PET-OMat-S (machine-learned potential) run on Cu4NiPt5 in P4/mmm finished: mean atomic volume = 14 Å^3/atom